DFT results

1. Mn2V (space group Fd-3m, cubic): HSE06 N(E) within ~0.2 eV of EF 0.671 states/eV per atom
2. Sc4Sb2BiP (space group P-3m1): PBEsol N(E) within ~0.2 eV of EF 0.260 states/eV per atom, Hill shear modulus 40.20 GPa, aggregate Young's modulus Y (VRH) 102.8 GPa, C11 112.1 GPa, C12 50.56 GPa, C13 62.86 GPa
3. Ti (space group R-3m, rhombohedral): AM05 N(E) within ~0.2 eV of EF 1.268 states/eV per atom, average vF 2.686 10⁵ m/s
4. CrMo2Zr2C5 (space group R3m, rhombohedral), +2% uniaxial deformation along [0001], cell otherwise fixed: HSE06 N(E) within ~0.2 eV of EF 0.179 states/eV per atom, spin polarization near the Fermi level -0.19 %, largest single-site spin moment (m_max) 2.537 μB
5. NaFeP (space group P4/nmm), at 4.5 GPa: rSCAN N(E) within ~0.2 eV of EF 0.379 states/eV per atom
6. Ag8Li (space group P-3m1): PBEsol N(E) within ~0.2 eV of EF 0.270 states/eV per atom
7. Rh2MgCa2 (space group Immm, orthorhombic): r²SCAN+SOC N(E) within ~0.2 eV of EF 0.462 states/eV per atom
8. FeMnGe2 (space group P4/mmm, tetragonal), at the lattice parameters of MnFeSi2: PBEsol N(E) within ~0.2 eV of EF 0.783 states/eV per atom, average vF 3.123 10⁵ m/s, spin polarization near the Fermi level -22.74 %, Hill shear modulus 119.3 GPa, aggregate Young's modulus Y (VRH) 322.3 GPa, C11 507.2 GPa
9. Al2NbZr3C2 (space group P3m1, trigonal), at the lattice parameters of Zr3NbIn2C2: r²SCAN N(E) within ~0.2 eV of EF 0.373 states/eV per atom, Hill shear modulus 85.84 GPa, aggregate Young's modulus Y (VRH) 201.8 GPa, C11 225.6 GPa, C12 36.40 GPa, C13 55.56 GPa
10. Cu3Sb (space group Pm-3m, cubic): MS-PBEl N(E) within ~0.2 eV of EF 0.276 states/eV per atom, average vF 10.04 10⁵ m/s
11. PbSi3C2Ge2 (space group P-4m2), on the lattice of SnSi3C2Ge2: PBEsol N(E) within ~0.2 eV of EF 0.180 states/eV per atom
12. MoCu8 (space group I4/mmm): r²SCAN N(E) within ~0.2 eV of EF 0.454 states/eV per atom